Computed values

At the r²SCAN+rVV10 level, tetragonal Ca₄Zr₃O₁₀ in I4/mmm shows a CBM effective mass of 0.55 mₑ. According to DFT-HSE06, orthorhombic SrS₃ in Aea2 (+2.4% (001) biaxial strain, out-of-plane dimension fixed) (remark: doubtful: two programs disagree under PBEsol) has a CBM effective mass of 0.80 mₑ. At the BEEF-vdW level, monoclinic C₅RuSe₅ in C2/c (pressurized to 2 GPa) shows a CBM effective mass of 4.79 mₑ. At the DFT-PBEsol level, orthorhombic Na₃ReO₄ in Imm2 (remark: doubtful) shows a CBM effective mass of 5.39 mₑ. According to DFT-PBEsol, K4Na2SbBi in P-6m2 (remark: doubtful: the gap is so narrow that the bands may be inverted) has a CBM effective mass of 0.07 mₑ. According to DFT-r2SCAN, trigonal La₃YLu₂O₉ in P3m1 ((101̄0) biaxial strain, ε = -2%) has a CBM effective mass of 1.92 mₑ. At the SOGGA11 level, SrGeP2O8 in C2/m shows a CBM effective mass of 0.88 mₑ. According to SCAN, rhombohedral Sc₃InO₆ in R3 has a CBM effective mass of 0.59 mₑ. According to DFT-r2SCAN, hexagonal BaPdO₃ in P6₃mc (in the CaPdO₃ lattice) has a CBM effective mass of 1.04 mₑ. According to HLE17, AgHS in Aem2 has a CBM effective mass of 0.51 mₑ. According to DFT-HSE06, rhombohedral Ag₃HfF₇ in R3m has a CBM effective mass of 0.61 mₑ. According to DFT-r2SCAN, Mg2Pb5S5Se2 in Cm (-1% uniaxial strain along [010]) has a CBM effective mass of 0.27 mₑ. At the DFT (LDA) level, rhombohedral SbInF₆ in R3̄ (remark: doubtful: it relaxed to a cell whose proportions differ from the given one's by over 8%) shows a CBM effective mass of 0.62 mₑ. According to DFT-r2SCAN, trigonal InAl₅AsSb₅ in P3m1 has a CBM effective mass of 0.11 mₑ. At the rVV10 level, monoclinic C₁₂H₄Cl₄S₄ in P2₁/c (pressurized to 3 GPa) (remark: doubtful) shows a CBM effective mass of 8.77 mₑ. At the rVV10 level, trigonal Cd₃Be₅S₄Se₄ in P3m1 (pressurized to 16 GPa) shows a CBM effective mass of 0.18 mₑ. At the DFT-r2SCAN level, BaSrAg2P2 in P-3m1 (remark: doubtful) shows a CBM effective mass of 1.01 mₑ. At the DFT-PBEsol level, monoclinic BaPbHgO₂Cl₂ in Cm (in the BaPbHgO₂Br₂ lattice) shows a CBM effective mass of 0.83 mₑ. At the DFT-PBEsol level, Cu4B4TeSSe6 in P1 shows a CBM effective mass of 0.40 mₑ. At the r²SCAN+D3(BJ) level, tetragonal CSe₂ in P4₂/mnm (pressurized to 1.5 GPa) (remark: doubtful) shows a CBM effective mass of 0.75 mₑ. At the HLE16 level, monoclinic Ba₂Pd₂SeS₃ in C2 shows a CBM effective mass of 0.74 mₑ. At the r²SCAN+D3(BJ) level, monoclinic C₂H₆N₄Se₂ in P2₁/c ((001) biaxial strain, ε = +1.5%) shows a CBM effective mass of 2.98 mₑ. At the DFT-PBEsol level, rhombohedral Ca₄ZnS₅ in R3̄m (in the Ca₄ZnSe₅ lattice) shows a CBM effective mass of 0.33 mₑ. At the DFT-r2SCAN level, rhombohedral ordered Na₀.₈Li₀.₂I in R3̄m (+2% (112̄0) biaxial strain, out-of-plane dimension fixed) shows a CBM effective mass of 0.29 mₑ.